Computed values

| formula | space group | theory | formation energy [eV/atom] |
|---|---|---|---|
| NiCoSb | Cmcm | r²SCAN | 0.11 |